DFT results

At the hybrid DFT (HSE06) level, a vacant As site near the interface of Al2O3 with As-terminated GaAs(001) (6.5 Å into the GaAs from interface 1, the upper As-terminated (001) face of GaAs against Al2O3, at a site bonded to 4 Ga) (remark: one site in one model; one charge is only metastable; this method missed its lab check; includes rebonding) shows a vertical trap level above E_V of GaAs, charge state +2 → +1 of 0.41 eV, a Franck-Condon shift in the final state of the +2 → +1 charge transition of 0.78 eV and a ΔQ (+2/+1) of 10.5 amu^½ Å.